crystal & symmetry & functional & energy separation between the two highest valence bands [eV] \\
\hline
Ca$_{4}$YO(BO$_{3}$)$_{3}$ & Cm & r2SCAN meta-GGA & 0.15 \\
K$_{2}$PdH$_{4}$ & I4/mmm & r2SCAN meta-GGA & 0.55 \\
Cs$_{2}$SnIBr$_{5}$ & I4mm & r²SCAN+rVV10 & 0.00 \\
CaMgSnF$_{6}$ & P312 & r2SCAN meta-GGA & 2.58 \\
elpasolite Rb2NaAlF6 & Fm-3m & r2SCAN meta-GGA & 0.00 \\
Ba6Bi2AsP & P21/c & r²SCAN+rVV10 & 0.00 \\
C$_{14}$H$_{20}$N$_{4}$S & P2$_{1}$ & r²SCAN+rVV10 & 0.00 \\
tungsten bronze Ba$_{3}$ZrNb$_{4}$O$_{15}$ & P4bm & r2SCAN meta-GGA & 0.00 \\
Ba(SH)I & P6$_{3}$mc & r²SCAN+rVV10 & 0.00 \\
Rb2HfBrCl5 & I4mm & r²SCAN+rVV10 & 0.00 \\
C$_{8}$H$_{12}$S$_{2}$ & Cmce & r²SCAN+rVV10 & 0.40 \\
K$_{2}$CeBr$_{2}$Cl$_{4}$ & C2/m & r²SCAN+rVV10 & 0.00 \\
CsAuI$_{2}$ & C2/m & r²SCAN+rVV10 & 0.10 \\
SrZnO$_{2}$ & Pna2$_{1}$ & r2SCAN meta-GGA & 0.00 \\
NaNbO3 & Pna21 & r2SCAN meta-GGA & 0.00 \\
Bi$_{3}$AuO$_{6}$ & P2/m & r2SCAN meta-GGA & 0.07 \\
CaLa$_{2}$H$_{8}$ & Immm & r2SCAN meta-GGA & 1.00 \\
Na$_{2}$UZrN$_{4}$ & P2/m & r2SCAN meta-GGA & 0.44 \\
CsKHgCl$_{4}$ & P2$_{1}$/m & r²SCAN+rVV10 & 0.00 \\
hexagonal WSi$_{2}$ & - & r2SCAN meta-GGA & 1.20 \\
Ru$_{2}$OBr$_{8}$ & C2/m & r²SCAN+rVV10 & 0.04 \\
C$_{10}$H$_{4}$CuN$_{5}$O$_{2}$ & P$\bar{1}$ & r²SCAN+rVV10 & 0.23 \\
TlAgTe3 & C2/c & r²SCAN+rVV10 & 0.28 \\
Ca2VN3 & Cmc21 & r2SCAN meta-GGA & 0.05 \\
C$_{17}$H$_{15}$NS & P2$_{1}$ & r²SCAN+rVV10 & 0.03 \\
PdC$_{10}$N$_{2}$H$_{8}$Cl$_{4}$ & P$\bar{1}$ & r²SCAN+rVV10 & 0.38 \\
C22H12F8N6NiO2 & P-1 & r²SCAN+rVV10 & 0.08 \\
Mg2HfZrN4 & P2/m & r2SCAN meta-GGA & 0.00 \\
RbAlSe$_{2}$ & Fddd & r²SCAN+rVV10 & 0.00 \\
KBe2B2O4(BO3) & Pmn21 & r2SCAN meta-GGA & 0.00 \\
C$_{14}$H$_{16}$N$_{2}$S$_{4}$ & C2/c & r²SCAN+rVV10 & 0.00 \\
CsY(CO$_{3}$)$_{2}$ & C2/c & r2SCAN meta-GGA & 0.18 \\